Computed values

Within DFT-r2SCAN, cesium tellurate (Pnma) is found to have a volume of 24 Å³/atom.